{"formula": "trigonal Rb2MnTeO6", "sg": "P-3m1", "xc": "r2SCAN+U", "bulk modulus [GPa]": 39}
{"formula": "trigonal BaHf2N3 (01-12) surface", "sg": "P-3m1", "xc": "DFT-PBEsol", "work function [eV]": 1.9}
{"formula": "hexagonal Ca5V3O13", "sg": "P63/m", "case": "element: V", "xc": "PBEsol+U+V (U and V by linear response)", "largest moment of an atom by PBEsol+U+V [μB]": 0.84}
{"formula": "triclinic Ga24NbB7N32", "sg": "P1", "xc": "DFT-r2SCAN", "net moment [μB per atom]": 0.0}